Simulation summary

Formula; Space group; Functional; Result
Al2Se2S; Cc; r²SCAN; formation energy per atom -1.08 eV/atom
tetragonal Mg2K3H7; I4/mmm; the RPA on a reaction (on r²SCAN's orbitals); RPA H2 removal energy averaged over the entire H2 content 1.25 eV per molecule
Li5Mn3Ti2O10; P-1; r²SCAN+U; "max. atomic moment 4.16 μ_B; Js 0.00 T; ferromagnetic stabilization energy relative to the lowest competing magnetic order -25 meV per magnetic atom"
trigonal VAl2S4; P-3m1; r²SCAN+rVV10; magnetic moment 0.00 μ_B/atom